r²SCAN run on Ti3In in Pm-3n finished: mean Bader charge (Ti) = 0.58 e, mean Bader charge (In) = -1.73 e
r²SCAN run on EuNi9Ge4 in I4/mcm finished: mean Bader charge (Eu) = 1.43 e, mean Bader charge (Ni) = -0.16 e, mean Bader charge (Ge) = 0.01 e
r²SCAN run on Mg2Ru5SiB2 in P4/mbm finished: mean Bader charge (Mg) = 1.63 e, mean Bader charge (Ru) = -0.62 e, mean Bader charge (Si) = 0.48 e, mean Bader charge (B) = -0.31 e
r²SCAN run on Pd3Cu2Ag3 in Immm finished: mean Bader charge (Pd) = -0.21 e, mean Bader charge (Cu) = 0.21 e, mean Bader charge (Ag) = 0.07 e
r²SCAN run on VRhPt14 in P4/mmm finished: mean Bader charge (V) = 1.45 e, mean Bader charge (Rh) = 0.30 e, mean Bader charge (Pt) = -0.12 e
r2SCAN+rVV10 run on C7H6CuN5 in P21 finished: mean Bader charge (Cu) = 0.78 e, mean Bader charge (C) = 0.29 e, mean Bader charge (N) = -0.66 e, mean Bader charge (H) = 0.08 e
r²SCAN run on YV6Sn4 in R-3m finished: mean Bader charge (Y) = 1.55 e, mean Bader charge (V) = 0.51 e, mean Bader charge (Sn) = -1.15 e
r2SCAN+U run on K2NiF4-type Sr2MnO4 finished: mean Bader charge (Sr) = 1.59 e, mean Bader charge (Mn) = 2.00 e, mean Bader charge (O) = -1.29 e
r²SCAN run on Cr6Rh5Pt in Immm finished: mean Bader charge (Cr) = 0.84 e, mean Bader charge (Rh) = -0.77 e, mean Bader charge (Pt) = -1.15 e
r²SCAN run on NiRuSi2 in P21 finished: mean Bader charge (Ni) = -0.26 e, mean Bader charge (Ru) = -0.93 e, mean Bader charge (Si) = 0.59 e
r²SCAN run on Ba6Ag5Bi in Immm finished: mean Bader charge (Ba) = 1.17 e, mean Bader charge (Ag) = -1.09 e, mean Bader charge (Bi) = -1.58 e
r2SCAN+rVV10 run on CsZnNpTe3 in Cmcm finished: mean Bader charge (Cs) = 0.78 e, mean Bader charge (Zn) = 0.53 e, mean Bader charge (Np) = 1.66 e, mean Bader charge (Te) = -0.99 e